| compound | functional | remark | Allen–Feldman κ at 100 K [W m-1 K-1] | Allen–Feldman κ at 150 K [W m-1 K-1] | Allen–Feldman κ at 200 K [W m-1 K-1] | Allen–Feldman κ at 250 K [W m-1 K-1] | Allen–Feldman κ at 400 K [W m-1 K-1] | Allen–Feldman κ at 500 K [W m-1 K-1] |
|---|---|---|---|---|---|---|---|---|
| a-(In2O3)0.712(ZnO)0.198(Al2O3)0.09 | r2SCAN+rVV10 | a learned potential made the glass; this method failed its lab check; its conductivities tend to be low | 0.437 | 0.572 | 0.666 | 0.729 | 0.825 | 0.853 |
| amorphous Ge20Ag11Se47S22 | r2SCAN+rVV10 | a learned potential made the glass; this method failed its lab check; its conductivities tend to be low | 0.144 | 0.153 | 0.157 | 0.159 | 0.161 | 0.162 |